Computed values

MACE-MPA-0 (machine-learned potential) predicts that Mo5Pt4Mn (space group P4/mmm) has a formation energy of -0.20 eV per atom. GGA-PBEsol gives Ge9Si7 (space group P3m1) a formation energy of 0.02 eV per atom. PBEsol+SOC gives Rh2CuGe (space group Fm-3m) a formation energy of -0.40 eV per atom. rSCAN predicts that RhCo3Al4 (space group P4/mmm) (remark: doubtful: it includes the strain energy of another functional's geometry) has a formation energy of -0.70 eV per atom. OFR2 predicts that TiCo2NiSi5 (space group P3m1) (remark: doubtful: it includes the strain energy of another functional's geometry) has a formation energy of -0.52 eV per atom. SCAN+rVV10 predicts that Zn2TlAlCl4 (space group Cm) (remark: doubtful: it includes the strain energy of another functional's geometry) has a formation energy of -0.97 eV per atom. PET-MAD-S 1.6 (machine-learned potential) gives In2Ga4PSb5 (space group P3m1) a formation energy of -0.19 eV per atom. HSE06 predicts that CaBi2ZrO6 (space group R3) (remark: doubtful: it includes the strain energy of another functional's geometry) has a formation energy of -2.27 eV per atom. r²SCAN predicts that FeNi3S4 (space group P-43m) (remark: doubtful) has a formation energy of -0.48 eV per atom. r²SCAN+D4 predicts that In2S2Se (space group R-3m) has a formation energy of -0.74 eV per atom. GGA-PBEsol gives BeZn3Se2Te2 (space group Pmm2) a formation energy of -0.51 eV per atom. SG4 gives Ga5N3As2 (space group R3m) (remark: doubtful: it includes the strain energy of another functional's geometry) a formation energy of -0.10 eV per atom. HSE06 gives BaCaHgP2 (space group Cmc21) (remark: doubtful: it includes the strain energy of another functional's geometry) a formation energy of -0.97 eV per atom. GGA-PBEsol predicts that ordered Hf0.5Zr0.5N (space group R-3m) has a formation energy of -1.97 eV per atom. MACE-MPA-0 (machine-learned potential) gives Ga3PAs2 (space group Immm) a formation energy of -0.07 eV per atom. GGA-PBEsol gives CrGe2 (space group P6_222) (remark: doubtful: it includes the strain energy of another functional's geometry) a formation energy of 0.05 eV per atom. HSE06 predicts that PtHg8 (space group I4/mmm) has a formation energy of 0.10 eV per atom. r²SCAN gives Hf4NiP (space group P4/mcc) a formation energy of -0.68 eV per atom. SCAN predicts that Sn2Ge2Si3 (space group R3m) has a formation energy of 0.13 eV per atom. LDA predicts that GaAl2Te3 (space group C2/m) (remark: doubtful: it includes the strain energy of another functional's geometry) has a formation energy of -0.32 eV per atom. GGA-PBEsol gives Ga4Al3P2As5 (space group Imm2) a formation energy of -0.38 eV per atom. r²SCAN gives Hg3S2Se (space group P63mc) (remark: doubtful) a formation energy of -0.20 eV per atom. HSE06 gives V2Ni12Si7 (space group P-3) (remark: doubtful: it includes the strain energy of another functional's geometry) a formation energy of -0.57 eV per atom. HSE06 predicts that CaO2 (calcium dioxide) (space group C2/c) has a formation energy of -2.03 eV per atom. In experiments on CaO2 (I4/mmm), the formation enthalpy is -157.4 kcal/mol. revTPSS predicts that Y2Bi4O9 (space group C2/m) (remark: doubtful: it includes the strain energy of another functional's geometry) has a formation energy of -1.99 eV per atom. SCAN+rVV10 predicts that In4AlPSb4 (space group R3m) (remark: doubtful: it includes the strain energy of another functional's geometry) has a formation energy of -0.17 eV per atom. r²SCAN gives Li2CuAsS4 (space group Pc) a formation energy of -0.76 eV per atom. RPA@r²SCAN predicts that V2Sn (space group I4/mmm) has a formation energy of -0.16 eV per atom. HSE06 gives wadsleyite (dimagnesium silicate) a formation energy of -2.93 eV per atom. As measured, Mg2SiO4 (Imma) has a formation enthalpy of -2142 kJ/mol, or -3.1715 eV/atom (β, 298 K). r²SCAN gives Mg4Pt2GaGe (space group P-6m2) a formation energy of -0.68 eV per atom. LDA gives YLuSc2O6 (space group P-3m1) (remark: doubtful: it includes the strain energy of another functional's geometry) a formation energy of -3.91 eV per atom. r²SCAN gives RbKTe5 (space group Cm) a formation energy of -0.64 eV per atom.